## NiAs-type vanadium phosphide (P63/mmc, hexagonal)
TPSS results
remark: doubtful
mean Fermi velocity ⟨vF⟩: 2.403 10⁵ m/s

## TaWMo2 (Fm-3m, cubic)
r2SCAN meta-GGA results
remark: doubtful
mean Fermi velocity ⟨vF⟩: 7.647 10⁵ m/s

## silver
DFT (PBEsol) results
mean Fermi velocity ⟨vF⟩: 14.12 10⁵ m/s
direction-averaged ωp: 9.206 eV
ρ0λ averaged over transport directions: 8.343 10⁻¹⁶ Ω m²
measured: plasma energy 9.2 eV (Drude plasma energy)

## VTaB2 (P-6m2), on the lattice of VTaC2
DFT (PBE) results
mean Fermi velocity ⟨vF⟩: 4.398 10⁵ m/s

## α-magnesium, +0.5% isotropic strain within the (0001) plane
r2SCAN meta-GGA results
remark: doubtful
mean Fermi velocity ⟨vF⟩: 9.240 10⁵ m/s

## barium monogermanide (Cmcm, orthorhombic)
r2SCAN meta-GGA results
remark: doubtful
mean Fermi velocity ⟨vF⟩: 3.478 10⁵ m/s

## LaIn3 (Pm-3m), +1.5% uniaxial strain along [110]
DFT (PBEsol) results
remark: doubtful
mean Fermi velocity ⟨vF⟩: 5.777 10⁵ m/s

## Ag3In (Pmm2, orthorhombic)
r2SCAN meta-GGA results
remark: doubtful
mean Fermi velocity ⟨vF⟩: 10.45 10⁵ m/s

## ZrHfN2 (P-6m2, hexagonal)
r2SCAN meta-GGA results
remark: doubtful
mean Fermi velocity ⟨vF⟩: 4.706 10⁵ m/s

## titanium monosulfide (P-6m2, hexagonal)
DFT (PBEsol) results
mean Fermi velocity ⟨vF⟩: 2.513 10⁵ m/s

## TaCu2Ga (Fm-3m, cubic)
WC results
mean Fermi velocity ⟨vF⟩: 3.861 10⁵ m/s

## WMoGe (P3m1, trigonal)
r2SCAN meta-GGA results
mean Fermi velocity ⟨vF⟩: 2.993 10⁵ m/s
direction-averaged ωp: 3.901 eV
basal-plane Drude plasma energy ħω_p: 4.213 eV
ħω_p,c: 3.186 eV
ρ0λ averaged over transport directions: 12.75 10⁻¹⁶ Ω m²
resistivity–mean free path product in the basal plane: 11.06 10⁻¹⁶ Ω m²

## hcp Zn (P63/mmc), +2.4% biaxial strain in the (0001) plane, other dimensions held
PBEsol+D3(BJ) results
mean Fermi velocity ⟨vF⟩: 12.71 10⁵ m/s
direction-averaged ωp: 9.287 eV
basal-plane Drude plasma energy ħω_p: 8.093 eV
ħω_p,c: 11.30 eV
ρ0λ averaged over transport directions: 8.542 10⁻¹⁶ Ω m²
resistivity–mean free path product in the basal plane: 10.29 10⁻¹⁶ Ω m²
measured: unstrained Zn (P63/mmc): plasma energy 10.01 eV, plasma energy 10 eV

## AuIn2Sn (P-6m2, hexagonal)
r2SCAN+SOC results
remark: doubtful
mean Fermi velocity ⟨vF⟩: 9.812 10⁵ m/s

## hexagonal close-packed lanthanum, -2.25% (10-10) biaxial strain, out-of-plane dimension fixed
r2SCAN meta-GGA results
remark: doubtful
mean Fermi velocity ⟨vF⟩: 3.283 10⁵ m/s

## B2 PdCu
DFT (PBE) results
mean Fermi velocity ⟨vF⟩: 3.983 10⁵ m/s
direction-averaged ωp: 5.662 eV
ρ0λ averaged over transport directions: 10.32 10⁻¹⁶ Ω m²

## LiPt (P-6m2, hexagonal)
DFT (PBE) results
mean Fermi velocity ⟨vF⟩: 8.676 10⁵ m/s
direction-averaged ωp: 6.778 eV
basal-plane Drude plasma energy ħω_p: 7.964 eV
ħω_p,c: 3.313 eV
ρ0λ averaged over transport directions: 9.783 10⁻¹⁶ Ω m²
resistivity–mean free path product in the basal plane: 7.259 10⁻¹⁶ Ω m²

## hcp titanium
DFT-LDA results
mean Fermi velocity ⟨vF⟩: 2.685 10⁵ m/s

## NaBi (P4/mmm, tetragonal)
WC results
mean Fermi velocity ⟨vF⟩: 10.25 10⁵ m/s

## D022 VAl3 (I4/mmm), +4.5% uniaxial strain along [110]
r2SCAN meta-GGA results
mean Fermi velocity ⟨vF⟩: 2.173 10⁵ m/s
E(ε) − E(0): 24.94 meV per atom
σ_uniaxial (tensile > 0): 11.58 GPa

## Pd2CuAu (P3m1, trigonal), in the unit cell of Pd2CuIn
DFT (PBEsol) results
mean Fermi velocity ⟨vF⟩: 3.505 10⁵ m/s
direction-averaged ωp: 4.766 eV
basal-plane Drude plasma energy ħω_p: 4.989 eV
ħω_p,c: 4.284 eV
ρ0λ averaged over transport directions: 10.53 10⁻¹⁶ Ω m²
resistivity–mean free path product in the basal plane: 8.947 10⁻¹⁶ Ω m²

## MgAl (Fd-3m), on the lattice of LiAl
RPBE+SOC results
remark: doubtful
mean Fermi velocity ⟨vF⟩: 10.09 10⁵ m/s

## NiAl2 (P-3m1, trigonal)
DFT (PBEsol) results
remark: doubtful
mean Fermi velocity ⟨vF⟩: 5.829 10⁵ m/s

## ZnGa2 (Fm-3m, cubic)
WC results
remark: doubtful
mean Fermi velocity ⟨vF⟩: 13.23 10⁵ m/s

## ε-TiH2 (I4/mmm)
DFT (PBEsol) results
remark: doubtful
mean Fermi velocity ⟨vF⟩: 2.410 10⁵ m/s

## IrCuAl2 (P-6m2, hexagonal), in the unit cell of AgCuAl2
r2SCAN meta-GGA results
remark: doubtful
mean Fermi velocity ⟨vF⟩: 5.157 10⁵ m/s

## zirconium nitride (P63/mmc, hexagonal)
DFT (PBEsol) results
remark: doubtful
mean Fermi velocity ⟨vF⟩: 4.754 10⁵ m/s

## CsCl-type MgPd
r2SCAN meta-GGA results
remark: doubtful
mean Fermi velocity ⟨vF⟩: 6.470 10⁵ m/s

## silver antimony telluride (R-3m, rhombohedral)
rSCAN results
mean Fermi velocity ⟨vF⟩: 6.131 10⁵ m/s

## CdSe (Fm-3m)
DFT (PBEsol) results
mean Fermi velocity ⟨vF⟩: 4.275 10⁵ m/s
polycrystalline shear modulus in the Voigt-Reuss-Hill approximation: 30.47 GPa
VRH Young's modulus: 80.02 GPa
elastic constant C11: 124.6 GPa
elastic constant C12: 44.72 GPa
elastic constant C44: 25.39 GPa
measured: CdSe (P63mc): shear modulus 15 GPa (polycrystal, 298 K), Young's modulus 50 GPa

## AgIn3 (P-6m2, hexagonal)
DFT (PBEsol) results
remark: doubtful
mean Fermi velocity ⟨vF⟩: 10.78 10⁵ m/s

## Heusler TiRu2Al (Fm-3m)
r2SCAN meta-GGA results
mean Fermi velocity ⟨vF⟩: 3.464 10⁵ m/s